Computed values

[TiO(OH)4]²⁻(aq) + C2H5NO2(aq) ⇌ [TiO(C2H3NO2)(OH)2]²⁻(aq) + 2 H2O, ligand, in any protonation state: acetohydroxamate / LC-ωPBE-D3(BJ)/SMD//B3LYP-D4 with no outer waters (remark: not checked against measurements, and ωB97M-V/SMD's mean absolute error on binding constants is 9.3 log units) / base-10 logarithm of the equilibrium constant at 25 °C 8.5
solution-phase exchange [Ge(OH)5]⁻ + C6H6O ⇄ [Ge(C6H5O)(OH)4]⁻ + H2O (solvent: water), ligand, in any protonation state: phenolate / ωB97M-V/SMD//B3LYP-D4 with no outer waters (remark: not checked against measurements, and ωB97M-V/SMD's mean absolute error on binding constants is 9.3 log units) / base-10 logarithm of the equilibrium constant at 25 °C 0.0 / standard Gibbs energy of reaction (Δ_rG°) at 25 °C 0.1 kJ mol⁻¹
formation of [Zr(C5H8NO4)(OH)3(H2O)] from [Zr(OH)4(H2O)2] and C5H9NO4 in aqueous solution with release of 2 H2O, ligand, in any protonation state: L-glutamate / ωB97M-V/SMD//B3LYP-D4 with 12 explicit outer waters (remark: not checked against measurements, and ωB97M-V/SMD's mean absolute error on binding constants is 2.5 log units) / base-10 logarithm of the equilibrium constant at 25 °C 5.0 / standard Gibbs energy of reaction (Δ_rG°) at 25 °C -28.6 kJ mol⁻¹
formation of [WO3(C2H4O2)(H2O)]²⁻ from [WO4]²⁻ and C2H6O2 in aqueous solution, ligand, in any protonation state: ethylene glycol / ωB97M-V/SMD//B3LYP-D4 with no outer waters (remark: not checked against measurements, and ωB97M-V/SMD's mean absolute error on binding constants is 9.3 log units) / base-10 logarithm of the equilibrium constant at 25 °C -6.4 / standard Gibbs energy of reaction (Δ_rG°) at 25 °C 36.3 kJ mol⁻¹
reaction of [Zr(OH)2(H2O)6]²⁺ with C4H6O5 in water to give [Zr(C4H4O5)(H2O)5]²⁺ and 3 H2O, ligand, in any protonation state: L-malate / ωB97M-V/SMD//B3LYP-D4 with 12 explicit outer waters (remark: not checked against measurements, and ωB97M-V/SMD's mean absolute error on binding constants is 2.5 log units) / base-10 logarithm of the equilibrium constant at 25 °C 5.9 / standard Gibbs energy of reaction (Δ_rG°) at 25 °C -33.8 kJ mol⁻¹
the aqueous equilibrium [Mo(OH)4(H2O)2] + C6H8O7 ⇌ [Mo(C6H6O7)(OH)2(H2O)] + 3 H2O, ligand, in any protonation state: citrate / ωB97M-V/C-PCM//B3LYP-D4 with no outer waters (remark: not checked against measurements, and ωB97M-V/SMD's mean absolute error on binding constants is 9.3 log units) / base-10 logarithm of the equilibrium constant at 25 °C 10.7
the aqueous equilibrium [WO(OH)3(H2O)2] + C6H6O2 ⇌ [WO(C6H4O2)(OH)(H2O)2] + 2 H2O, ligand, in any protonation state: catecholate / r2SCAN-D4/SMD//B3LYP-D4 with no outer waters (remark: not checked against measurements, and ωB97M-V/SMD's mean absolute error on binding constants is 9.3 log units) / base-10 logarithm of the equilibrium constant at 25 °C 5.7
the aqueous equilibrium [Ge(OH)5]⁻ + C9H7NO ⇌ [Ge(C9H6NO)(OH)4]⁻ + H2O, ligand, in any protonation state: 8-hydroxyquinolinate / PBE0-D3(BJ)/SMD//B3LYP-D4 with 12 explicit outer waters (remark: not checked against measurements, and ωB97M-V/SMD's mean absolute error on binding constants is 2.5 log units) / base-10 logarithm of the equilibrium constant at 25 °C 6.8
reaction [Hf(OH)4(H2O)2] + C6H5NO2 ⇌ [Hf(C6H4NO2)(OH)3(H2O)2] + H2O in aqueous solution, ligand, in any protonation state: picolinate / ωB97M-V/SMD//B3LYP-D4 with 12 explicit outer waters (remark: not checked against measurements, and ωB97M-V/SMD's mean absolute error on binding constants is 2.5 log units) / base-10 logarithm of the equilibrium constant at 25 °C 5.7 / standard Gibbs energy of reaction (Δ_rG°) at 25 °C -32.7 kJ mol⁻¹
the aqueous equilibrium [WO3(C2H4NO2)(OH)]²⁻ + C2H5NO2 ⇌ [WO3(C2H4NO2)2]²⁻ + H2O, ligand, in any protonation state: glycinate / ωB97M-V/C-PCM//B3LYP-D4 with no outer waters (remark: not checked against measurements, and ωB97M-V/SMD's mean absolute error on binding constants is 9.3 log units) / base-10 logarithm of the equilibrium constant at 25 °C 6.5
formation of [Ta(C7H4O3)(OH)3(H2O)] from [TaO(OH)3(H2O)2] and C7H6O3 in aqueous solution with release of 2 H2O, ligand, in any protonation state: salicylate / LC-ωPBE-D3(BJ)/SMD//B3LYP-D4 with no outer waters (remark: not checked against measurements, and ωB97M-V/SMD's mean absolute error on binding constants is 9.3 log units) / base-10 logarithm of the equilibrium constant at 25 °C 9.5
formation of [Hf(C9H6NO)(OH)3(H2O)] from [Hf(OH)4(H2O)2] and C9H7NO in aqueous solution with release of 2 H2O, ligand, in any protonation state: 8-hydroxyquinolinate / LC-ωPBE-D3(BJ)/SMD//B3LYP-D4 with no outer waters (remark: not checked against measurements, and ωB97M-V/SMD's mean absolute error on binding constants is 9.3 log units) / base-10 logarithm of the equilibrium constant at 25 °C 8.3
reaction of [Hf(OH)2(H2O)6]²⁺ with C2H4O3 in water to give [Hf(C2H2O3)(H2O)6]²⁺ and 2 H2O, ligand, in any protonation state: glycolate / r2SCAN-D4/SMD//B3LYP-D4 with no outer waters (remark: not checked against measurements, and ωB97M-V/SMD's mean absolute error on binding constants is 9.3 log units) / base-10 logarithm of the equilibrium constant at 25 °C 5.9
the aqueous equilibrium [TiO(OH)4]²⁻ + C7H6O3 ⇌ [Ti(C7H4O3)(OH)4]²⁻ + H2O, ligand, in any protonation state: salicylate / DLPNO-CCSD(T)/CBS//B3LYP-D4 plus ωB97M-V/SMD solvation with no outer waters (remark: not checked against measurements, and ωB97M-V/SMD's mean absolute error on binding constants is 9.3 log units) / base-10 logarithm of the equilibrium constant at 25 °C 10.3
formation of [Zr(C6H12NO3)(OH)(H2O)] from [Zr(OH)4(H2O)2] and C6H15NO3 in aqueous solution with release of 4 H2O, ligand, in any protonation state: triethanolamine / PBE0-D3(BJ)/SMD//B3LYP-D4 with 12 explicit outer waters (remark: not checked against measurements, and ωB97M-V/SMD's mean absolute error on binding constants is 2.5 log units) / base-10 logarithm of the equilibrium constant at 25 °C 7.0
the aqueous equilibrium [TiO(H2O)5]²⁺ + C2H6O2 ⇌ [TiO(C2H6O2)(H2O)3]²⁺ + 2 H2O, ligand, in any protonation state: ethylene glycol / ωB97M-V/SMD//B3LYP-D4 with 12 explicit outer waters plus a DLPNO-CCSD(T) correction found without them (remark: not checked against measurements, and ωB97M-V/SMD's mean absolute error on binding constants is 2.5 log units) / base-10 logarithm of the equilibrium constant at 25 °C 2.0
solution-phase exchange [Ge(C2H3O2)(OH)4]⁻ + C2H4O2 ⇄ [Ge(C2H3O2)2(OH)3]⁻ + H2O (solvent: water), ligand, in any protonation state: acetate / PBE0-D3(BJ)/SMD//B3LYP-D4 with 12 explicit outer waters (remark: not checked against measurements, and ωB97M-V/SMD's mean absolute error on binding constants is 2.5 log units) / base-10 logarithm of the equilibrium constant at 25 °C 0.1
formation of [Zr(C9H6NO)(OH)3(H2O)] from [Zr(OH)4(H2O)2] and C9H7NO in aqueous solution with release of 2 H2O, ligand, in any protonation state: 8-hydroxyquinolinate / LC-ωPBE-D3(BJ)/SMD//B3LYP-D4 with no outer waters (remark: not checked against measurements, and ωB97M-V/SMD's mean absolute error on binding constants is 9.3 log units) / base-10 logarithm of the equilibrium constant at 25 °C 8.4
[TiO(OH)4]²⁻(aq) + C3H6O3(aq) ⇌ [TiO(C3H4O3)(OH)2]²⁻(aq) + 2 H2O, ligand, in any protonation state: L-lactate / ωB97M-V/SMD//B3LYP-D4 with no outer waters (remark: not checked against measurements, and ωB97M-V/SMD's mean absolute error on binding constants is 9.3 log units) / base-10 logarithm of the equilibrium constant at 25 °C 15.3 / standard Gibbs energy of reaction (Δ_rG°) at 25 °C -87.4 kJ mol⁻¹